{"compound": "Ir2Co5", "space_group": "R-3m", "method": "DFT (PBEsol)", "remark": "without LO-TO splitting", "highest Γ-point phonon frequency [cm-1]": 291}
{"compound": "Mg4Zn5Zr", "space_group": "P4/mmm", "method": "PET-OMat-S (machine-learned potential)", "remark": "without LO-TO splitting", "highest Γ-point phonon frequency [cm-1]": 224}
{"compound": "Cd3Se2Te3Zn2", "space_group": "Imm2", "method": "PET-OMat-S (machine-learned potential)", "remark": "without LO-TO splitting", "highest Γ-point phonon frequency [cm-1]": 189}
{"compound": "GeIr6Zn5", "space_group": "Cmmm", "method": "DFT (PBEsol)", "remark": "without LO-TO splitting", "highest Γ-point phonon frequency [cm-1]": 254}
{"compound": "Mo4Ta3", "space_group": "R-3m", "method": "PET-OMat-S (machine-learned potential)", "remark": "without LO-TO splitting", "highest Γ-point phonon frequency [cm-1]": 233}
{"compound": "AgZn2GaO4", "space_group": "I-42m", "method": "SevenNet-0 (machine-learned potential)", "remark": "without LO-TO splitting", "highest Γ-point phonon frequency [cm-1]": 601}
{"compound": "C2GaSnZr4", "space_group": "P-6m2", "method": "DFT (PBEsol)", "remark": "without LO-TO splitting", "highest Γ-point phonon frequency [cm-1]": 577}
{"compound": "Br4CaTl2", "space_group": "C2/m", "method": "SevenNet-0 (machine-learned potential)", "remark": "without LO-TO splitting", "highest Γ-point phonon frequency [cm-1]": 174}
{"compound": "C4MoSi3", "space_group": "Cm", "method": "PET-OMat-S (machine-learned potential)", "remark": "without LO-TO splitting", "highest Γ-point phonon frequency [cm-1]": 765}
{"compound": "MgNb2Ir2", "space_group": "P4/mbm", "method": "PET-OMat-S (machine-learned potential)", "remark": "without LO-TO splitting", "highest Γ-point phonon frequency [cm-1]": 245}
{"compound": "Y2ScN3", "space_group": "Immm", "method": "MACE-MPA-0 (machine-learned potential)", "remark": "without LO-TO splitting", "highest Γ-point phonon frequency [cm-1]": 516}
{"compound": "BaIr2", "space_group": "P4332", "method": "SevenNet-l3i5 (machine-learned potential)", "remark": "without LO-TO splitting", "highest Γ-point phonon frequency [cm-1]": 232}
{"compound": "AgCu6", "space_group": "R-3", "method": "EAM (force field)", "remark": "without LO-TO splitting", "highest Γ-point phonon frequency [cm-1]": 228}
{"compound": "Ag4ScY", "space_group": "Cmmm", "method": "MACE-MPA-0 (machine-learned potential)", "remark": "without LO-TO splitting", "highest Γ-point phonon frequency [cm-1]": 187}
{"compound": "Ca3Hf2N6Ta", "space_group": "C2/m", "method": "DFT (PBEsol)", "remark": "without LO-TO splitting", "highest Γ-point phonon frequency [cm-1]": 620}
{"compound": "Cu4InPd7", "space_group": "P-1", "method": "DFT (PBEsol)", "remark": "without LO-TO splitting", "highest Γ-point phonon frequency [cm-1]": 244}
{"compound": "GeSSe", "space_group": "P21/c", "method": "PET-OMat-S+D3(BJ) (machine-learned potential)", "remark": "without LO-TO splitting", "highest Γ-point phonon frequency [cm-1]": 383}
{"compound": "Y2ZrIr3", "space_group": "P63/mmc", "method": "PET-OMat-S (machine-learned potential)", "remark": "without LO-TO splitting", "highest Γ-point phonon frequency [cm-1]": 233}
{"compound": "N2Ti2WZr", "space_group": "Amm2", "method": "PET-OMAD-S (machine-learned potential)", "remark": "without LO-TO splitting", "highest Γ-point phonon frequency [cm-1]": 676}
{"compound": "Al6NiRu3", "space_group": "Amm2", "method": "DFT (PBEsol)", "remark": "without LO-TO splitting", "highest Γ-point phonon frequency [cm-1]": 412}
{"compound": "Pd3Sc2Y", "space_group": "P4/mmm", "method": "DFT (PBEsol)", "remark": "without LO-TO splitting", "highest Γ-point phonon frequency [cm-1]": 257}
{"compound": "CHf2Mg", "space_group": "R3m", "method": "PET-MAD-S 1.6 (machine-learned potential)", "remark": "without LO-TO splitting", "highest Γ-point phonon frequency [cm-1]": 573}
{"compound": "CsRb4Br5", "space_group": "I4/mmm", "method": "DFT (PBEsol)", "remark": "without LO-TO splitting", "highest Γ-point phonon frequency [cm-1]": 107}
{"compound": "Fe3Ni8", "space_group": "C2/m", "method": "DFT (PBEsol)", "remark": "without LO-TO splitting", "highest Γ-point phonon frequency [cm-1]": 285}